{"formula": "Be12Fe", "sg": "I4/mmm", "case": "neutral Fe antisite on the Be site (12-fold site), 52-atom cell", "xc": "PBEsol", "density of states within about 0.4 eV of the Fermi level [states/eV per atom]": 0.241, "spin polarisation near the Fermi level [%]": -19.42, "net spin moment of the cell [μB]": 2.059, "largest spin moment on one atom [μB]": 1.080}
{"formula": "Au2Sn3", "sg": "P6_3/mmc", "case": "neutral missing Sn atom (4-fold site), 40-atom cell", "xc": "OFR2", "density of states within about 0.4 eV of the Fermi level [states/eV per atom]": 0.413}
{"formula": "LaRhAl4Si2", "sg": "P4/mmm", "case": "neutral missing Rh atom, 32-atom cell", "xc": "optB88-vdW", "density of states within about 0.4 eV of the Fermi level [states/eV per atom]": 0.363}
{"formula": "Cu3SbTe4", "sg": "I-42m", "case": "Ag substitutional on Cu (site 2 of 2), 1 in 12", "xc": "PBEsol", "density of states within about 0.4 eV of the Fermi level [states/eV per atom]": 0.410}